First-principles data

LDA gives a Ru_Re^0 center in rhombohedral ReRu in No. 166 (32-atom supercell) a density of states N(E) averaged over approximately EF ± 0.4 eV of 0.964 states/eV per atom.
PBE gives Ge substituting for Ga in Ga2S2Te in I41md (1 in 12) an energy of substitution of 1.69 eV.
rev-vdW-DF2 gives a freestanding sheet of triclinic ReSSe in No. 2 (2 monolayers) an E_vac − E_VBM of 5.43 eV.
PBE predicts that cubic Hf3N4Sc in No. 221 has a highest Gamma-point phonon wavenumber of the calculated cell of 493.8 cm-1 and a formation energy referenced to the Fm-3m phases of HfN and ScN of -53.45 meV per atom.
PBEsol gives a sheet of Hf2ZrSnSe8 a ΔHf of -1.03 eV per atom.
HSEsol gives monoclinic InO14Sc3Si4 in No. 5 a calculated energy band gap of 5.84 eV.
LDA gives SnSi7C8 in F-43m a volumetric mass density of 3.968 g/cm^3, an average nearest-neighbour interatomic distance of 1.889 angstrom, a lattice parameter along the a axis of 8.831 angstrom and an average bond length from C to its 4 closest atoms of 1.913 angstrom.
PBEsol gives C substituting for N (site 3 of 3) in Al4N3P in P3m1 (16.7% C) a lattice parameter along the a axis of 3.258 angstrom, a cell length c of 10.97 angstrom, an average distance from the dopant site to its 4 nearest neighbors of 1.941 angstrom and a ΔV/V (per-atom volumes) of 0.939 %.
r2SCAN predicts that monoclinic Ga3In2N8Sc3 in No. 6 has a mean atomic volume of 13.5 Å3/atom.
HSE06 predicts that the (11-20) surface of wurtzite InN in P63mc (3.5 Å film) has an E_vac − E_VBM of 6.07 eV.
LDA predicts that a freestanding sheet of rhombohedral Sb2SeTe2 in No. 160 (3 monolayers) (remark: doubtful) has an electron affinity (EA) of 5.42 eV.
PBE gives Si substituting for N in BN in Cmc21 (under +1.6% of biaxial strain in the (11-20) plane, 1 in 16) a calculated width of the largest electronic gap close to EF of 2.871 eV and a calculated occupied-unoccupied gap of 0.152 eV. Experimentally, undoped BN (phase not stated) has a band gap of 6.0 eV.
HSE06@PBE gives a (110) thin film of lithium zinc phosphide (LiZnP) (≈8 Å thick, Li → Ag substitution at the outermost Li sites) an electron affinity (EA) of 3.73 eV.
PBEsol gives a F_O center (site 1 of 4) in trigonal Mg4O8SiTi in No. 156 (6.25% F-doped) a highest spin moment of any atom of 0.615 Bohr magnetons.
PBE predicts that monoclinic GeO8Si2Sn in No. 5 has a volumetric mass density of 3.195 g/cm^3, an average nearest-neighbour interatomic distance of 1.674 angstrom, a lattice parameter along the a axis of 7.291 angstrom, a lattice constant b of 7.273 angstrom, a cell length c of 7.360 angstrom and an angle β between the conventional lattice vectors a and c of 90.03 °.
PBE gives orthorhombic Al3CuPtTi in No. 38 a ΔHf of -0.56 eV per atom.
PBE+D3(BJ) gives a P_S center (next to 1 Mo and 2 Ti) in orthorhombic Mo2S8TaTi in No. 25 (substituted fraction x = 1/32) an energy of substitution of 1.53 eV.
PBEsol predicts that tetragonal Ba2FeMnO6 in No. 123 has a lattice parameter along the a axis of 3.887 angstrom and a cell length c of 7.773 angstrom.
PBE+D3(BJ) predicts that the (11-20) facet of trigonal Al2NP in No. 156 (10.5-Å-thick slab) has an E_vac − E_VBM of 4.97 eV.
LDA predicts that the (11-20) facet of rhombohedral AsBrNaY in No. 160 (16.5-Å-thick slab) has a surface energy of 0.80 J/m².
PBE predicts that a (111) thin film of Al3Co (≈11 Å thick, Al → Sb substitution at the outermost Al sites) has a calculated energy band gap of 0.00 eV.
vdW-DF-C09 predicts that monoclinic Ge2SiSn in No. 8 has a formation energy referenced to the R3m phases of Ge3Si and Sn3Si of 12.86 meV per atom.
r2SCAN gives the (10-11) facet of rhombohedral AuInSn in No. 166 (8.0-Å-thick slab) a workfunction of 4.20 eV.
rigid-ion Morse (force field) predicts that rhombohedral Ca2O6SnTi in No. 146 has a bulk modulus of 143 GPa.